At the HSE06 level, SrCaSn (#62) shows a calculated band gap of 0.68 eV. According to GGA-PBEsol, Pb5S3Se2 (Immm) has a lowest optical-branch frequency at the BZ center (negative for an imaginary mode) of 32.26 cm-1.